First-principles data

palladium boride PdB (#139) by r2SCAN → resistivity–mean free path product in the basal plane 15.10 10⁻¹⁶ Ω m², ρ0λ along c 54.01 10⁻¹⁶ Ω m²
intermetallic BaCaMg (#107), on the lattice of BaCaZn by r2SCAN → resistivity–mean free path product in the basal plane 18.13 10⁻¹⁶ Ω m², ρ0λ along c 18.17 10⁻¹⁶ Ω m²
Ba4SbP (P4/mmm) by PBEsol → resistivity–mean free path product in the basal plane 33.33 10⁻¹⁶ Ω m², ρ0λ along c 35.96 10⁻¹⁶ Ω m², Poisson's ratio (Voigt–Reuss–Hill average) 0.331, vL (polycrystal) 2.981 km/s, vt (polycrystal) 1.497 km/s, Debye temperature derived from elastic moduli 146.5 K
BaZnGa (P-6m2) by r2SCAN → resistivity–mean free path product in the basal plane 11.20 10⁻¹⁶ Ω m², ρ0λ along c 73.59 10⁻¹⁶ Ω m²
MgPdGa (P-6m2) by r2SCAN → resistivity–mean free path product in the basal plane 10.22 10⁻¹⁶ Ω m², ρ0λ along c 20.01 10⁻¹⁶ Ω m²
hafnium tungsten carbide HfW2C2 (#166) by PBEsol → resistivity–mean free path product in the basal plane 8.559 10⁻¹⁶ Ω m², ρ0λ along c 8.077 10⁻¹⁶ Ω m², Poisson's ratio (Voigt–Reuss–Hill average) 0.272, vL (polycrystal) 5.844 km/s, vt (polycrystal) 3.271 km/s, Debye temperature derived from elastic moduli 471.5 K
intermetallic PdCu2In (#123) by r2SCAN → resistivity–mean free path product in the basal plane 8.684 10⁻¹⁶ Ω m², ρ0λ along c 9.079 10⁻¹⁶ Ω m²
SrLa (P-6m2), on the lattice of CaLa by r2SCAN → resistivity–mean free path product in the basal plane 21.17 10⁻¹⁶ Ω m², ρ0λ along c 12.34 10⁻¹⁶ Ω m²
intermetallic Sc3Zn2Ga (#123) by PBEsol → resistivity–mean free path product in the basal plane 13.67 10⁻¹⁶ Ω m², ρ0λ along c 17.67 10⁻¹⁶ Ω m², Poisson's ratio (Voigt–Reuss–Hill average) 0.269, vL (polycrystal) 5.331 km/s, vt (polycrystal) 2.997 km/s, Debye temperature derived from elastic moduli 378.7 K
strontium platinum phosphide SrPtP (#194) by PBEsol → resistivity–mean free path product in the basal plane 10.24 10⁻¹⁶ Ω m², Poisson's ratio (Voigt–Reuss–Hill average) 0.326, vL (polycrystal) 4.225 km/s, vt (polycrystal) 2.148 km/s, Debye temperature derived from elastic moduli 257.9 K
δ′-niobium(III) nitride by r2SCAN → resistivity–mean free path product in the basal plane 28.95 10⁻¹⁶ Ω m², ρ0λ along c 20.47 10⁻¹⁶ Ω m²
intermetallic YRh (#194) by PBEsol → resistivity–mean free path product in the basal plane 19.05 10⁻¹⁶ Ω m², ρ0λ along c 20.54 10⁻¹⁶ Ω m²
TiN (titanium(III) nitride) (#160) by r2SCAN → resistivity–mean free path product in the basal plane 37.54 10⁻¹⁶ Ω m², ρ0λ along c 60.69 10⁻¹⁶ Ω m²
bct indium metal, +1% uniaxial strain along [001] by r2SCAN → resistivity–mean free path product in the basal plane 7.728 10⁻¹⁶ Ω m², ρ0λ along c 6.903 10⁻¹⁶ Ω m²
cubic titanium(IV) carbide, +1.5% uniaxial strain along [001], other dimensions held by AM05 → resistivity–mean free path product in the basal plane 23.46 10⁻¹⁶ Ω m², ρ0λ along c 23.00 10⁻¹⁶ Ω m², strain energy per atom 3.469 meV atom⁻¹, uniaxial tensile stress (negative in compression) 7.562 GPa
BaZnGa2Mg (I-4m2) by PBEsol → resistivity–mean free path product in the basal plane 16.88 10⁻¹⁶ Ω m², ρ0λ along c 13.77 10⁻¹⁶ Ω m², Poisson's ratio (Voigt–Reuss–Hill average) 0.224, vL (polycrystal) 4.126 km/s, vt (polycrystal) 2.462 km/s, Debye temperature derived from elastic moduli 285.4 K